Computed values

V_O–S complex near the a-SiO₂/a-InGaZnO₄ interface, model 2, d_int = 5.7 Å (in a-SiO₂, from interface #1); HSE06 (remark: one site in one model; not checked against measurements); E_bind of S (isolated-atom reference, positive = stable against loss of the atom), same charge +1 with and without the atom: 3.79 eV; E_bind of S (isolated-atom reference, positive = stable against loss of the atom), same charge 0 with and without the atom: 3.53 eV; binding energy of S relative to a free S atom (positive if bound), Fermi level at the VBM of amorphous InGaZnO₄: 0.87 eV; binding energy Eb referenced to an isolated S atom, positive for a bound state, for the Fermi level at the middle of the amorphous InGaZnO₄ band gap: 2.86 eV; binding energy Eb referenced to an isolated S atom, positive for a bound state, for the Fermi level at the conduction band minimum of amorphous InGaZnO₄: 3.53 eV
O vacancy with added S near the amorphous Al₂O₃/amorphous InGaZnO₄ interface, d_int = 0.7 Å (in a-InGaZnO₄, from interface #2); HISS (remark: one site in one model; a lower structure may be missing; a nearby site is lower; a lower state of another sort isn't counted; includes a wider rearrangement of the stack; not checked against measurements); E_bind of S (isolated-atom reference, positive = stable against loss of the atom), same charge +2 with and without the atom: 1.60 eV